{"formula": "ordered Ga0.5Al0.5N", "sg": "P3m1, trigonal", "xc": "HSE06 with spin-orbit coupling where it matters, at 300 K", "density-of-states mass of the electrons in HSE06 [mₑ]": 0.26}
{"formula": "InScO3", "sg": "R-3, rhombohedral", "xc": "HSE06 with spin-orbit coupling where it matters, at 300 K", "density-of-states mass of the electrons in HSE06 [mₑ]": 0.45}
{"formula": "UY6O12", "sg": "R-3, rhombohedral", "xc": "HSE06 with spin-orbit coupling where it matters, at 300 K", "density-of-states mass of the electrons in HSE06 [mₑ]": 20.34}
{"formula": "Al2SrO4", "sg": "P21, monoclinic", "xc": "HSE06 with spin-orbit coupling where it matters, at 300 K", "density-of-states mass of the electrons in HSE06 [mₑ]": 0.43}
{"formula": "Sn2Ge2O7", "sg": "P-1, triclinic", "xc": "HSE06 with spin-orbit coupling where it matters, at 300 K", "density-of-states mass of the electrons in HSE06 [mₑ]": 1.67}
{"formula": "ZnSc2O4", "sg": "Fd-3m", "xc": "HSE06 with spin-orbit coupling where it matters, at 300 K", "density-of-states mass of the electrons in HSE06 [mₑ]": 0.45}
{"formula": "Ti4Sb2O11", "sg": "C2/c, monoclinic", "xc": "HSE06 with spin-orbit coupling where it matters, at 300 K", "density-of-states mass of the electrons in HSE06 [mₑ]": 2.58}
{"formula": "Ga2BaB2O7", "sg": "Cmcm, orthorhombic", "xc": "HSE06 with spin-orbit coupling where it matters, at 300 K", "density-of-states mass of the electrons in HSE06 [mₑ]": 0.44}
{"formula": "Hg2SiO4", "sg": "Pnma", "xc": "HSE06 with spin-orbit coupling where it matters, at 300 K", "density-of-states mass of the electrons in HSE06 [mₑ]": 0.30}
{"formula": "VYO4", "sg": "I41/amd, tetragonal", "xc": "HSE06 with spin-orbit coupling where it matters, at 300 K", "density-of-states mass of the electrons in HSE06 [mₑ]": 1.11}
{"formula": "Ta2Bi4O11", "sg": "P-1, triclinic", "xc": "HSE", "density-of-states mass of the electrons in HSE06 [mₑ]": 2.54, "complexity factor of the electrons in HSE06": 1.2, "electron mass in HSE06, in the lightest direction [mₑ]": 1.50, "electron mass in HSE06, in the heaviest direction [mₑ]": 3.89, "least vertical distance from the electrons' band to the next, near its edge, in HSE06 [eV]": 0.05, "assured complexity factor of the electrons in HSE06": 1.2}
{"formula": "zircon-type VScO4", "xc": "HSE06 with spin-orbit coupling where it matters, at 300 K", "density-of-states mass of the electrons in HSE06 [mₑ]": 1.09}
{"formula": "rosiaite-type SrSb2O6", "xc": "HSE06 with spin-orbit coupling where it matters, at 300 K", "density-of-states mass of the electrons in HSE06 [mₑ]": 0.42}
{"formula": "In5As3S3", "sg": "Pmm2, orthorhombic", "case": "carriers: electrons", "xc": "HSE06 with spin-orbit coupling where it matters, at 300 K", "density-of-states mass of the electrons in HSE06 [mₑ]": 0.12}
{"formula": "Sr2Si5N8", "sg": "Pmn21, orthorhombic", "xc": "HSE06 with spin-orbit coupling where it matters, at 300 K", "density-of-states mass of the electrons in HSE06 [mₑ]": 0.84}
{"formula": "scheelite HfGeO4", "xc": "HSE06 with spin-orbit coupling where it matters, at 300 K", "density-of-states mass of the electrons in HSE06 [mₑ]": 2.38}
{"formula": "cubic pyrochlore Ta2Ca2O7", "xc": "HSE06 with spin-orbit coupling where it matters, at 300 K", "density-of-states mass of the electrons in HSE06 [mₑ]": 1.33}
{"formula": "β-Si3N4", "xc": "HSE06 with spin-orbit coupling where it matters, at 300 K", "density-of-states mass of the electrons in HSE06 [mₑ]": 0.73}
{"formula": "InOF", "sg": "Pmn21, orthorhombic", "xc": "HSE06 with spin-orbit coupling where it matters, at 300 K", "density-of-states mass of the electrons in HSE06 [mₑ]": 0.30}
{"formula": "Sn2BaO5", "sg": "Cmce, orthorhombic", "xc": "HSE06 with spin-orbit coupling where it matters, at 300 K", "density-of-states mass of the electrons in HSE06 [mₑ]": 0.30}
{"formula": "InZn2PN4", "sg": "I-4, tetragonal", "xc": "HSE06 with spin-orbit coupling where it matters, at 300 K", "density-of-states mass of the electrons in HSE06 [mₑ]": 0.28}
{"formula": "BeZnO2", "sg": "I-42d, tetragonal", "xc": "HSE06 with spin-orbit coupling where it matters, at 300 K", "density-of-states mass of the electrons in HSE06 [mₑ]": 0.39}
{"formula": "Ti3GeO8", "sg": "C222, orthorhombic", "xc": "HSE06 with spin-orbit coupling where it matters, at 300 K", "density-of-states mass of the electrons in HSE06 [mₑ]": 1.59}
{"formula": "Ga(IO3)3", "sg": "P63", "xc": "HSE06 with spin-orbit coupling where it matters, at 300 K", "density-of-states mass of the electrons in HSE06 [mₑ]": 1.38}
{"formula": "ordered Mn3Sn0.125Si0.875O4F2", "sg": "Cm, monoclinic", "case": "carriers: electrons", "xc": "HSE06 with spin-orbit coupling where it matters, at 300 K", "remark": "without spin-orbit coupling", "density-of-states mass of the electrons in HSE06 [mₑ]": 0.47}
{"formula": "Cs6Cr2O7", "sg": "P21/c", "case": "carriers: electrons", "xc": "HSE06 with spin-orbit coupling where it matters, at 300 K", "remark": "without spin-orbit coupling", "density-of-states mass of the electrons in HSE06 [mₑ]": 0.60}
{"formula": "AlGeTe3", "sg": "P-31m, trigonal", "case": "carriers: electrons", "xc": "HSE06 with spin-orbit coupling where it matters, at 300 K", "density-of-states mass of the electrons in HSE06 [mₑ]": 0.68}
{"formula": "thortveitite-type Mg2As2O7", "xc": "HSE06 with spin-orbit coupling where it matters, at 300 K", "density-of-states mass of the electrons in HSE06 [mₑ]": 0.42}
{"formula": "BiCaO3", "sg": "P21/c, monoclinic", "xc": "HSE06 with spin-orbit coupling where it matters, at 300 K", "density-of-states mass of the electrons in HSE06 [mₑ]": 0.59}
{"formula": "AlAcO3", "sg": "Pm-3m, cubic", "xc": "HSE06 with spin-orbit coupling where it matters, at 300 K", "density-of-states mass of the electrons in HSE06 [mₑ]": 0.67}
{"formula": "cubic BaSnO3", "sg": "Pm-3m", "xc": "HSE06 with spin-orbit coupling where it matters, at 300 K", "density-of-states mass of the electrons in HSE06 [mₑ]": 0.20}
{"formula": "alpha-GaAgO2", "sg": "R-3m, rhombohedral", "xc": "HSE06 with spin-orbit coupling where it matters, at 300 K", "density-of-states mass of the electrons in HSE06 [mₑ]": 0.38}